First-principles data

[r2SCAN meta-GGA] intermetallic Zr2ZnPd8Ag in No. 8, closely spaced impurity pair (remark: doubtful: the result may have an error that comes from the set-up or the analysis): interaction energy of the pair (negative for attraction) = -0.083 eV
[GGA-PBEsol] Fe4PtNi, (110) film, about 8 Å thick (on the ordered crystal's own axes), with Ru for the outermost Fe: mean distance to the nearest neighbour = 2.496 Å, height between the outermost atoms = 6.548 Å, distance from a replaced site to the nearest atom of the rest of the film = 2.475 Å
[r2SCAN meta-GGA] YHf2N3 (yttrium hafnium nitride) in No. 12, boron substituting for nitrogen (site 1 of 2), 1/15 substitution (remark: doubtful): substitution energy = 2.50 eV
[GGA-PBEsol] C1 Mg1 N2 in No. 194: volume = 10.9 Å³ per atom
[PBEsol+U] InNiO3 (indium nickel oxide) in No. 161, (11-20) face, slab thickness = 7.8 Å: net moment = 0.20 μB per atom
[r²SCAN+rVV10] As1 C3 Ti4 in No. 194: density of states within about 0.4 eV of the Fermi level = 0.338 states/eV per atom
[PET-OMAD-S (machine-learned potential)] SrMg2As2 (strontium magnesium arsenide) in No. 164: volume = 24.5 Å³ per atom
[r²SCAN+rVV10] intermetallic Hf3VFe8 in No. 160 (remark: doubtful): density of states within about 0.4 eV of the Fermi level = 0.652 states/eV per atom, spin polarisation near the Fermi level = -26.98 %, largest spin moment on one atom = 2.503 μB
[GGA-PBEsol] intermetallic Ba5Sr2Au2 in No. 164: energy of formation = -0.27 eV per atom
[PBEsol+D3(BJ)] Cu2STe in P4mm, Br substituting for S, 12.5% Br: density of states within about 0.4 eV of the Fermi level = 0.566 states/eV per atom
[r²SCAN+D3(BJ)] ordered Zr0.5Ti0.5Te2 in No. 10: density of states within about 0.4 eV of the Fermi level = 0.387 states/eV per atom
[PBEsol+D3(BJ)] AgCu2Al in P4mm, neutral Ag-on-Cu antisite (8-fold site), 32-atom cell: density of states within about 0.4 eV of the Fermi level = 0.266 states/eV per atom